amorphous In-Ga-Zn oxide (In:Ga:Zn = 1:2:1), O atom (of those within 4 Å) whose 1s level changes most at interstitial H (charge -1) by r2SCAN ΔSCF (remark: not checked against measurements; a learned potential made the glass; most sites include a lasting rearrangement of the glass; most sites probably have a lower form) => O 1s binding energy shift scatter (1σ, 31 sites) 0.44 eV